[TPSS] CsMnFeO6 [P-31c] (remark: not the ground state; doubtful: it includes the strain energy of another functional's geometry): E − E(P-31m ordering) = -4.535 meV per atom
[r2SCAN+rVV10] Cl6CoNi [#166] (remark: doubtful: it includes the strain energy of another functional's geometry): E − E(P-31m ordering) = -0.394 meV per atom